{"compound": "Al7FeAg16B8O32", "space_group": "P1", "method": "HSE06", "computed band gap [eV]": 0.88}
{"compound": "BiZn2O6P", "space_group": "Pnma", "method": "r²SCAN", "computed band gap [eV]": 3.41}